Within DFT (r2SCAN), SrPd$_2$SnSi in P4/nmm, #129 is found to have a resistivity × MFP, worst axis of 43.3 ×10⁻¹⁶ Ω m².